Simulation summary

Calculations on one impact of a neutral 8 eV He atom on bare W(100) surface (incident along the normal, on a line that passes 0.81 Å from W at the top and 1.67 Å from W 1.5 Å below the top, slab at 0 K) with r²SCAN molecular dynamics (remark: not checked against measurements; one trajectory, not a mean) yield a kinetic energy of the reflected He of 7.68 eV, a share of its energy that the reflected He keeps of 96.0 %, an exit angle of the reflected He (from the normal) of 58 degrees and a scattering angle of the reflected He (from its incident direction) of 122 degrees.